{"compound": "NiCu8Al3", "space_group": "I-4m2", "method": "DFT (r2SCAN)", "D(E) averaged from about 0.4 eV below to about 0.4 eV above EF [states/eV per atom]": 0.330}
{"compound": "AuCuMn2Sb2", "space_group": "Cm", "system": "+1% uniaxial strain parallel to [001]", "method": "MACE-MPA-0 (machine-learned potential)", "ΔE vs. the undeformed cell [meV/atom]": 0.323, "uniaxial stress (+ tensile, − compressive) [GPa]": 0.497}
{"compound": "PbP", "system": "freestanding sheet", "method": "rev-vdW-DF2", "E_vac − E_VBM [eV]": 5.47}
{"compound": "SnGe7", "space_group": "Pmm2", "method": "DFT (r2SCAN)", "volume per atom [Å³ per atom]": 24.3}
{"compound": "RhPb", "space_group": "P63/mmc", "system": "on the lattice of RhSn", "method": "DFT (PBEsol)", "DOS at EF [states/eV per atom]": 0.371, "mean carrier speed at the Fermi energy [10⁵ m/s]": 7.598}
{"compound": "MgCdZn2S4", "space_group": "P3m1", "system": "(0001)-plane biaxial strain: -2%", "method": "DFT (PBEsol)", "minimum optical phonon frequency ω_min at the Γ point (imaginary modes negative) [cm^-1]": 40.40, "average electronic part of the relative permittivity": 5.649, "directionally averaged long-wavelength refractive index": 2.377}
{"compound": "SiGe3", "space_group": "P3m1", "system": "-1.5% biaxial strain in the (0001) plane", "method": "DFT-LDA", "ΔE vs. the undeformed cell [meV/atom]": 6.112, "avg. in-plane stress (+ = tension) [GPa]": -3.132}
{"compound": "Mo4S5Se3", "space_group": "Cm", "system": "(100)-plane biaxial strain: -3.6%", "method": "vdW-DF2", "volume per atom [Å³ per atom]": 20.5}
{"compound": "NaLiTaNbO6", "space_group": "R3", "system": "+1% uniaxial strain parallel to [1-100]", "method": "PBE0@PBE", "computed smallest valence-to-conduction band gap at the same k-point [eV]": 5.738}
{"compound": "BiSb", "space_group": "P21/m", "system": "-3% uniaxial strain parallel to [001]", "method": "DFT (PBE)", "maximum first-shell bond length around bismuth [angstrom]": 3.515, "mean lateral strain ε_lat [%]": 0.529}
{"compound": "CrVO3", "space_group": "R3c", "system": "+1% (0001) biaxial strain, out-of-plane dimension fixed", "method": "DFT (PBEsol)", "D(E) averaged from about 0.2 eV below to about 0.2 eV above EF [states/eV per atom]": 0.470, "DOS spin polarization near EF [%]": -100, "largest atomic spin magnetic moment [Bohr magnetons]": 1.999, "ΔE vs. the undeformed cell [meV/atom]": 2.578, "avg. in-plane stress (+ = tension) [GPa]": 4.228}
{"compound": "BaNaZn2Ge2", "space_group": "P-6m2", "method": "MACE-MPA-0 (machine-learned potential)", "remark": "doubtful: it relaxed to a cell whose proportions differ from the given one's by over 8%", "minimum optical phonon frequency ω_min at the Γ point (imaginary modes negative) [cm^-1]": 66.24}